First-principles data

NaSrGaF6 (space group P312, no. 149) / r2SCAN meta-GGA / formation energy -3.40 eV/atom
Lu3As2S (space group P-3m1, no. 164) / DFT (PBEsol) (remark: without LO-TO splitting) / highest zone-center phonon 274 cm-1
LuNbN2 (space group P63/mmc, no. 194) / TM / volume 11.6 Å³/atom
K2RbScI6 (space group R3) / DFT (PBEsol) / formation energy -1.55 eV/atom
Zr4InGeN2 (space group P-6m2) / PET-OMat-S (machine-learned potential) (remark: without LO-TO splitting) / highest zone-center phonon 494 cm-1
HfTiMnNi (space group P4mm, no. 99) / r2SCAN meta-GGA / density 9.806 g/cm³ / mean distance to the nearest neighbour 2.620 Å / lattice constant a 3.085 Å / lattice constant c 6.049 Å / mean distance from the Ni site to its 14 nearest neighbours 2.844 Å
Hf2AlSi2 (space group Immm, no. 71) / MS-PBEl / formation energy -0.60 eV/atom
Nb2PtAl3 (space group Cmmm, no. 65) / AM05 / calculated band gap 0.00 eV